First-principles data

Mo [Im-3m], ordered alloy with S on 1 of 16 Mo sites, neutral Mo15S cell of symmetry P4mm by PBEsol → mean lattice constant a (of the host's cell) 3.122 Å
(0001)-oriented beta-Si3N4 with surface concentrations of 6.0 NH2/nm2 and 6.0 NH/nm2, reaction Si-N-H* + TaCl5 → Si-N-TaCl4* + HCl (next cycle's ligand exchange; following N-H* + SiCl4 → N-SiCl3* + HCl and then N-SiCl3* + NH3 → N-SiCl2(NH2)* + HCl and then N-SiCl2(NH2)* + NH3 → N-SiCl(NH2)2* + HCl and then N-SiCl(NH2)2* + NH3 → N-Si(NH2)3* + HCl; the grafted Si is bonded to one NH of the surface), 1.50 nm² surface cell by rev-vdW-DF2//r2SCAN+rVV10 (remark: r2SCAN+rVV10 missed its lab check on barriers; a higher saddle may lie on the way) → activation barrier (from the adsorbed state) 1.00 eV, transition-state energy (relative to the separated reactants) -0.68 eV, reverse barrier (from an intermediate) 0.41 eV, overall barrier (largest rise from any state to a later one, desorption included) 1.10 eV
amorphous In-Ga oxide (In:Ga = 1:5), Ga atom (bonded to 4 O; 3.17 Å from the defect) at interstitial H (charge -1; as H on metal; nearest metals Ga at 1.7 Å, Ga at 1.8 Å, Ga at 2.7 Å, Ga at 3.2 Å and Ga at 3.2 Å) by r²SCAN (remark: such values missed their lab check; a learned potential made the glass; usually not the lowest form at this charge) → quadrupole coupling C_Q of ⁷¹Ga -22.5 MHz, field-gradient asymmetry η 0.16
amorphous indium gallium zinc oxide with an atomic ratio of In:Ga:Zn = 4:1:1, In atom (bonded to 5 O; 2.60 Å from the defect) at interstitial H (charge +1; as a hydroxyl; nearest metals Zn at 2.5 Å, In at 2.6 Å, In at 2.6 Å, In at 3.3 Å and Zn at 3.4 Å) by HSE06 on r2SCAN geometries (remark: such values missed their lab check, which had only other elements; a learned potential made the glass) → quadrupole coupling C_Q of ¹¹⁵In 195 MHz
layered hexagonal Al0.67Sc0.33N alloyed with Zn and Si (4.17% and 4.17% of the cation sublattice, respectively), flat layers imposed, σ = 0, single SQS configuration, Al28Sc16Si2Zn2N48 by LDA (remark: not checked against measurements) → energy relative to the wurtzite phase 40.7 meV per formula unit
an O vacancy with 2 N in place of 2 O beside it near the interface of amorphous Al2O3 on β-Ga2O3(-201), 1.1 Å into the amorphous Al2O3 from interface 1 by TASK (remark: one site in one model; one charge is only metastable; involves a charge at which two N have bonded as N2 or its anion; the defect moves or rebonds away from this site; includes a wider rearrangement of the stack; the same calculation in HSE06 missed its lab check) → transition level above valence band of β-Ga2O3 (+3/+2) -0.63 eV
α-cristobalite SiO2(101) surface with 4.9 single silanol groups per nm², O atom (in C4H12NO3Si; bonded to O and C; accepting an H bond from O) of the adsorbed product of the step O-SiH2(NEt2)* + O3 → O-SiH2(NEtCHMe-OOOH)* (earlier: SiH2(NEt2)2 binds at O-H and loses NEt2 as HNEt2), coverage = 0.61/nm2 by r2SCAN+rVV10 (remark: the product may have lower forms) → bond length O-O 1.45 Å, bond length O-C 1.49 Å, hydrogen-bond length from H to its acceptor (accepted from O) 1.85 Å, height above the adsorbate-free surface's top heavy atom 1.8 Å
the aqueous conversion of [Cu(C2H3O3)(H2O)] (distorted T-shaped, singlet, ligand bound by 1 alcohol OH and 1 carboxyl O, protonated at coordinated alcohol O) to [Cu(C2H3O3)(H2O)2] (T-shaped, singlet, ligand bound by 1 carboxyl O, protonated at alcohol O), balanced by liquid water; ligand, in any protonation state: glycolate by ωB97M-V/SMD//B3LYP-D4 with no outer waters (remark: not checked against measurements) → standard Gibbs energy change at 25 °C 1.0 kJ/mol
amorphous In-Ga-O with In:Ga = 2:1, In atom (bonded to 6 O at 2.11 to 2.52 Å), quenched, defect-free, sample ID 6 by r²SCAN (remark: such values missed their lab check, which had only other elements; a learned potential made the glass) → quadrupole coupling C_Q of ¹¹⁵In 201 MHz, field-gradient asymmetry η 0.49
electron-impact dissociative ionization of gaseous Ge(OH)(Me-amd) to neutral Ge(OH) and a rearranged Me-amd⁺ cation, with 2 electrons leaving, Me-amd: N,N'-dimethylacetamidinato by CCSD(T)//ωB97X-D3(BJ) (remark: not checked against measurements) → thermochemical threshold energy at 0 K 11.95 eV
zinc-blende InP [F-43m], Zr on In's site next to a vacancy of In, in the lowest form on its migration path by r²SCAN (remark: this method missed its lab check) → lowest principal value of the elastic dipole (positive if it expands the crystal) (charge -2, Fermi level at the valence band top) -8.2 eV, middle principal value of the elastic dipole (positive if it expands the crystal) (charge -2, Fermi level at the valence band top) -7.3 eV, highest principal value of the elastic dipole (positive if it expands the crystal) (charge -2, Fermi level at the valence band top) -6.7 eV
P42/mnm phase of SnO2 containing 1.1×10²¹ iodine atoms per cm³ in place of 2.08% of its oxygen atoms, periodic array of neutral dopants, undoped r2SCAN lattice, site symmetry m, no SOC by r²SCAN (remark: not checked against measurements; another form is close in energy, and other methods may prefer it) → shift of the valence band edge on doping (aligned at the host's cores) -0.146 eV, spectral weight kept by the valence band edge 60 %, share of the valence band edge on I 8.8 %, shift of the conduction band edge on doping (aligned at the host's cores) 0.030 eV, spectral weight kept by the conduction band edge 95 %, share of the conduction band edge on I 2.3 %
gaseous MnCp(CO)(OH2), name: aqua(carbonyl)(cyclopentadienyl)manganese by ωB97M-V//ωB97X-D3(BJ) (remark: not checked against measurements; a ground state's spin is unsure; spin-contaminated) → vertical electron affinity 0.04 eV, adiabatic electron affinity (the anion is in loosely held pieces) 0.68 eV
zinc-blende ZnSe [F-43m], P on Se's site, net spin 0 μB at charge +1 and 1 μB at charge 0 by r²SCAN (remark: one vibration describes it poorly; one charge would lose its carrier to a band; such barriers missed their lab check, and real ones can be far lower) → classical capture barrier from the configuration-coordinate curves (electron capture at charge +1) 0.04 eV
the reaction Cu(acac)2(g) + HCHO(g) → Cu(s) + 2 CH3CCH(g) + 2 CH2CO(g) + CO(g) + 2 H2O(g), acac: acetylacetonate by r2SCAN+rVV10//rev-vdW-DF2 (remark: this method missed its lab check, putting depositions too far uphill) → electronic reaction energy 6.58 eV, reaction free energy with each gas at 1 bar (200 °C) 2.19 eV, reaction free energy with each gas at 1 bar (300 °C) 1.36 eV, reaction free energy with each gas at 1 bar (400 °C) 0.55 eV
GaN [P63mc, no. 186], Cu_Ga at an (a+c)-type threading mixed dislocation, slip vector 1/3⟨11-23⟩, slip plane (1-100), line sense [0001], minimum-energy core found, single defect in a cell 10.4 Å long along the line by r²SCAN → distance from Cu to its nearest atom (in the bulk, charge -1) 1.96 Å, Löwdin charge of Cu (in the bulk, charge -1) 1.23 e, Hirshfeld moment of Cu (in the bulk, charge -1) 0.62 μB
Ta on Hf's site near the interface of monoclinic HfO2(001) on amorphous SiO2, 1.0 Å into the monoclinic HfO2 from interface 2, at a site bonded to 7 O by HSE06 (remark: one site in one model; this method missed its lab check) → isotropic Ta-181 hyperfine coupling of the atom with the most spin (charge state 0) -360.5 MHz
alpha-Al2O3 [R-3c, no. 167], Mg_Al–Zn_Al center, most stable configuration of each charge state by DD-r2SCAN (remark: the supercell may bias an open shell's anisotropy; not checked against measurements) → lowest principal value of the elastic dipole (positive if it expands the crystal) (charge 0) 11.0 eV, middle principal value of the elastic dipole (positive if it expands the crystal) (charge 0) 19.5 eV, highest principal value of the elastic dipole (positive if it expands the crystal) (charge 0) 23.1 eV
reaction Si3H8* → SiH3SiH2* + SiH3* on Ru/Si-terminated CsCl-type RuSi(110) precovered with 3.1 PF3 per nm², 0.97 nm² surface supercell by r2SCAN+rVV10//rev-vdW-DF2 (remark: the same calculation in rev-vdW-DF2 missed its lab check on clean surfaces' barriers; an adsorbate has partly split; it may split as it lands; the saddle has no imaginary mode on a rigid slab; the barrier may be too low, as DFT didn't follow the whole path) → activation barrier from the adsorbed reactant 1.10 eV
Ru(hfac)2(CO)2 adsorbed on Ru(0001) precovered with 13.2 Al per nm², 1.59 nm² cell, hfac: hexafluoroacetylacetonate by r2SCAN+rVV10//rev-vdW-DF2 (remark: the same calculation in rev-vdW-DF2 missed its lab check on clean surfaces; the surface itself rearranges; an adsorbed state may be short-lived; the search may have missed a lower arrangement of the layer; the clean surface was searched harder than the layer) → change in adsorption energy from the clean surface (positive if weaker) 1.24 eV
amorphous In-Zn oxide (In:Zn = 1:5), O atom (neighbours Zn at 1.94 Å (which has 4 O), Zn at 1.96 Å (4 O), Zn at 1.96 Å (4 O), Zn at 2.03 Å (5 O)), defect-free, quenched sample 5, 1 eV broadening, energy scale calibrated to ZnO's measured peak by r2SCAN with a full core hole (remark: such values missed their lab check; a learned potential made the glass) → onset of the O K-edge absorption (where the cross-section reaches 0.25 Mb) 532.26 eV, centroid of the O K-edge absorption (over 528 to 548 eV) 538.74 eV, peak energy of the O K-edge absorption (1st of 3 peaks) 534.6 eV, peak energy of the O K-edge absorption (2nd of 3 peaks) 537.3 eV, peak energy of the O K-edge absorption (3rd of 3 peaks) 543.1 eV
interstitial H near the interface of Si3N4 on GaN(1-100), 4.6 Å into the amorphous Si3N4 from interface 2, bonded to 1 N at charge +1, bonded to 1 Si at charge -1 by HSE06 (remark: one site in one model; shallow levels aren't counted) → stable charge across the gap of GaN 1 e
a-InGaZnO4 at a low density of 4.75 g/cm³, Ga atom (bonded to 4 O; 1.93 Å from the defect) at an O vacancy with one H 4.3 Å away (charge +1; as H on metal; the missing O was bonded to 2 In and 1 Ga; the metals nearest to the vacant site are Ga at 1.9 Å, In at 2.4 Å, In at 2.9 Å, Zn at 3.3 Å and Zn at 4.0 Å) by LAK on r2SCAN geometries (remark: such values missed their lab check; a learned potential made the glass) → quadrupole coupling C_Q of ⁷¹Ga 20.6 MHz
amorphous Ga2O3, Ga atom (bonded to 5 O; 3.74 Å from the defect) at interstitial H (charge -1; as a hydroxyl; nearest metals Ga at 2.4 Å, Ga at 2.6 Å, Ga at 3.0 Å, Ga at 3.4 Å and Ga at 3.4 Å) by r²SCAN (remark: not checked against measurements; a learned potential made the glass; metals trap two of the electrons; includes a lasting rearrangement of the glass; without the cell's charged background, about 0.2 eV higher per unit of positive charge; with the core hole its sign may differ) → initial-state Ga 1s binding-energy shift (relative to its element's mean in the defect-free film) -0.36 eV, initial-state Ga 1s binding-energy shift (relative to the same atom without the defect) 0.04 eV
Ni interstitial in a-GeO2, averaged over cells with only the lowest-energy site of each counted by r²SCAN (remark: not checked against measurements; a learned potential made the glass) → transition level above valence band (+2/0) 2.31 eV
hydroxylated m-HfO2(-111) (2.3 terminal OH nm⁻², 2.3 bridging OH nm⁻²), reaction O-TiCl3* + H2O → O-TiCl2(OH)* + HCl (co-reactant's ligand exchange; following O-H* + TiCl4 → O-TiCl3* + HCl; the grafted Ti is bonded to two O of the surface), 1.31 nm² surface cell by rev-vdW-DF2//r2SCAN+rVV10 (remark: not checked against measurements) → adsorption energy before reaction (negative if bound) -1.32 eV, reaction energy (from the separated reactants to the separated products) 0.25 eV, reaction energy (from the separated reactants to the separated products, at the best site found) -0.24 eV
reaction SiH4* + Br* → SiH3* + HBr* on Si-terminated tetragonal MoSi2(112) precovered with 6.5 Br per nm², 1.24 nm² surface supercell by optB88-vdW//rev-vdW-DF2 (remark: the same calculation in rev-vdW-DF2 missed its lab check on clean surfaces' barriers; the surface itself rearranges; the layer has a lower arrangement that the search missed; the layer rearranges into a higher form than its reference, and a lower one may exist) → activation barrier from the separately adsorbed reactants 2.26 eV
amorphous indium gallium zinc oxide with an atomic ratio of In:Ga:Zn = 3:1:1, In atom (with a share of the trapped electrons; neighbours O at 2.06, 2.14 and 2.15 Å; nearest metal In at 2.80 Å; 5.17 Å from the defect) at interstitial H (charge -1; as a hydroxyl; nearest metals Zn at 2.3 Å, In at 2.4 Å, In at 2.5 Å, In at 3.0 Å and In at 3.2 Å) by r2SCAN ΔSCF (remark: not checked against measurements; a learned potential made the glass; it may ionize in a larger cell; metals trap two of the electrons, and in HSE06 such forms are almost never as stable as charge +1; without the cell's charged background, about 0.2 eV higher per unit of positive charge) → core-level In 3d binding-energy shift (relative to its element's mean in the defect-free film) -0.52 eV
zinc blende GaSb, Pt_i defect, dopant-favourable growth limit, μ_Pt − μ_Pt(elemental) = -1.32 eV by r2SCAN+rVV10 with HSE06 band edges (remark: an unsure finite-size correction; a lower state may be missing; the defect may not keep this charge in a larger cell; not checked against measurements) → formation energy with Fermi level at valence band top (charge +2) 2.66 eV, formation energy with Fermi level at valence band top (charge +1) 2.50 eV
gaseous SiMe3(Me-amd), name: (N,N'-dimethylacetamidinato)trimethylsilane by binary-encounter-Bethe (BEB) theory on G0W0 levels//ωB97X-D3(BJ) (remark: not checked against measurements) → electron energy at the peak of the ionization cross section 72 eV
the aqueous oxidation of the Si-Ge bond of SiH(GeH3)2-GeH3 (a cluster model of SiGe) by H2O2 with HCl, 3 further explicit waters, etchant at 1 mol/L, its parts already together, one-step oxidation by PBE0-D3(BJ)/SMD//B3LYP-D4 (remark: this method missed its lab check; the change with temperature is unreliable; another saddle is lower in this method; ωB97M-V's barriers for Ge and SiGe are far above those from measured etch rates) → log10 of the Eyring rate per bond in s⁻¹ (80 °C, 1 mol/L of preassociated etchant) -8.4
TiC [Fm-3m, no. 225], vacancy-mediated migration of bismuth, replacing titanium, with a titanium-site vacancy as its partner by r²SCAN (remark: this method missed its lab check; a lower path may be missing) → activation energy of diffusion at a fixed vacancy concentration 2.44 eV